When C6H6IN [#145] is calculated with r2SCAN+rVV10, the elastic constant (C15) is 1.4 GPa.
When SrAg2InGa [#44] is calculated with DFT-r2SCAN, the reflectance (450 nm) is 62 %, the reflectance (550 nm) is 66 %, the reflectance (633 nm) is 61 % and the reflectance (650 nm) is 62 %.
We ran DFT-r2SCAN on Ca3Pd3Ge2 [#62] and found that its bulk modulus is 67 GPa.
We ran DFT-r2SCAN on Sr2Ni4Ga3Sn [P-4m2] and found that its nearest neighbours (Ni–Ga) is 2.42 Å, its nearest neighbours (Ni–Sn) is 2.55 Å and its nearest neighbours (Sr–Ni) is 3.18 Å.
When TiV3C [#62] is calculated with DFT-r2SCAN, the nearest neighbours (V–C) is 2.18 Å and the nearest neighbours (Ti–C) is 2.34 Å.
We ran DFT-r2SCAN on Zr4AlC2S [#187] and found that its elastic constant (C11) is 295 GPa, its elastic constant (C12) is 71.2 GPa, its elastic constant (C13) is 79.8 GPa, its elastic constant (C33) is 270 GPa and its elastic constant (C44) is 115 GPa.
We ran DFT-r2SCAN on Ti2IrGa [#65] and found that its electrons per atom (filled shells, Ga 4p) is 2.6 and its band centre from the Fermi level (filled shells, Ga 4p) is -3.22 eV.
We ran DFT-r2SCAN on ThCr2Si2-type SmCo2Si2 and found that its colour CIELAB (L*) is 70, its colour CIELAB (a*) is 2, its colour CIELAB (b*) is 2 and its colour CIELAB (C*) is 3.
We ran DFT-r2SCAN on Au2InAl [R-3m] and found that its states at the Fermi level is 0.33 per eV per atom.
We ran DFT-r2SCAN on TlPd3O4 [#225] and found that its elastic constant (C11) is 210 GPa, its elastic constant (C12) is 137 GPa and its elastic constant (C44) is 44.6 GPa.
When AgHgCl4 [#14] is calculated with r2SCAN+rVV10, the mean Bader basin volume (Ag) is 17.6 Å³, the mean Bader basin volume (Hg) is 21.4 Å³ and the mean Bader basin volume (Cl) is 28.3 Å³.
When Zr6RuZn [I4/mmm] is calculated with DFT-r2SCAN, the volume is 20.5 Å³/atom.
We ran DFT-r2SCAN on YNiAs [#187] and found that its computed band gap is 0.00 eV.
When Sc2FeGeC [P4/mmm] is calculated with DFT-r2SCAN, the electrons per atom (filled shells, Sc 3d) is 1.8, the band centre from the Fermi level (filled shells, Sc 3d) is -2.68 eV, the electrons per atom (filled shells, Fe 3d) is 6.6, the band centre from the Fermi level (filled shells, Fe 3d) is -2.84 eV, the electrons per atom (filled shells, Ge 4s) is 1.5 and the band centre from the Fermi level (filled shells, Ge 4s) is -8.81 eV.
When barium trisulfide [#113] is calculated with r2SCAN+rVV10, the electron density of states mass is 1.4 m_e, the effective density of conduction states at 300 K is 4e+19 per cm³, the distance to the next conduction band is 0.08 eV, the hole mass is 1.5 m_e, the hole density of states mass is 2.3 m_e and the effective density of valence states at 300 K is 8.7e+19 per cm³.
We ran DFT-r2SCAN on TmHg [#221] and found that its unscreened plasma energy of free electrons is 5.25 eV, its lowest plasmon is 7.53 eV, its sunlight absorbed by an opaque piece is 44 %, its daylight through a 10 nm film is 26 % and its mean interband ε2 from 800 to 2500 nm is 14.
When VCoCuAl [#216] is calculated with DFT-r2SCAN, the reflectance (450 nm) is 54 %, the reflectance (550 nm) is 48 %, the reflectance (633 nm) is 46 % and the reflectance (650 nm) is 46 %.
When Y2MgCo2 [#71] is calculated with DFT-r2SCAN, the states at the Fermi level per eV per atom of its element (Y 4d) is 0.48 and the states at the Fermi level per eV per atom of its element (Co 3d) is 0.59.
When La2Fe2O7 [#227] is calculated with r2SCAN+U, the mean Bader basin volume (La) is 17.4 Å³, the mean Bader basin volume (Fe) is 7.4 Å³ and the mean Bader basin volume (O) is 12.9 Å³.
We ran DFT-r2SCAN on Ti5RhZn4 [#123] and found that its resistivity times mean free path along worst axis is 55.3 ×10⁻¹⁶ Ω m².
We ran DFT-r2SCAN on MoAuAl2 [#123] and found that its nearest neighbours (Au–Al) is 2.72 Å and its nearest neighbours (Mo–Al) is 2.72 Å.
When Cu2Al2SeS3 [#5] is calculated with DFT-r2SCAN, the quadrupole coupling size (Al) is 1.04 MHz, the highest NQR line (Al) is 0.283 MHz, the field gradient Vzz (Se) is -9.53 ×10²¹ V/m² and the field gradient's asymmetry (Se) is 0.81.
We ran DFT-r2SCAN on Ba2Mg3In4Al [P-4m2] and found that its absorption of a small sphere in water (400 to 700 nm) is 14 μm²/μm³ and its absorption of a small sphere in water (700 to 1350 nm) is 7.1 μm²/μm³.
We ran r2SCAN+rVV10 on Cs3Ac2NpSe6 [#12] and found that its mean Bader basin volume (Cs) is 39.7 Å³, its mean Bader basin volume (Ac) is 26.3 Å³, its mean Bader basin volume (Np) is 23.0 Å³ and its mean Bader basin volume (Se) is 41.2 Å³.
We ran DFT-HSE06 on Cs2KAlCl6 [#225] and found that its computed band gap is 6.22 eV.
When Ca8RhAg2 [#12] is calculated with DFT-r2SCAN, the bulk modulus is 23 GPa.
We ran r2SCAN shifted to the HSE06 gap on TlGeRuO6 [#149] and found that its refractive index at 589 nm (across c) is 3.02 and its refractive index at 589 nm (along c) is 2.75.
We ran DFT-r2SCAN on UFe2P2 [I4/mmm] and found that its site moments (U) is -2.14 μB and its site moments (Fe) is 1.86 μB.
When LaYScZn [P4mm] is calculated with DFT-r2SCAN, the net moment is 0.00 μB/atom.
When Ti6NbIr5 [#65] is calculated with DFT-r2SCAN, the electrons per atom (filled shells, Ti 3d) is 2.8, the band centre from the Fermi level (filled shells, Ti 3d) is -2.85 eV, the electrons per atom (filled shells, Nb 4d) is 4.7, the band centre from the Fermi level (filled shells, Nb 4d) is -1.97 eV, the electrons per atom (filled shells, Ir 5d) is 8.0 and the band centre from the Fermi level (filled shells, Ir 5d) is -3.89 eV.
We ran DFT-r2SCAN on ZrGe2 [Fddd] and found that its interband ε2 (3 eV) is 20 and its interband ε2 (5 eV) is 12.
When La2Pt2SbP [#156] is calculated with DFT-r2SCAN, the shear modulus is 38.0 GPa, the Young's modulus is 102 GPa, the Poisson ratio is 0.34, the density is 9.65 g/cm³, the hydrostatic bulk modulus is 99.8 GPa and the universal anisotropy index is 0.20.